First-principles data

Q: What does DFT-HSE06 give for Al_Sb in CsSbPo₂ (P2₁/c)?
A: The (2+/0) transition level above the valence band is 0.24 eV and the (2+/0) transition level below the conduction band is 0.51 eV.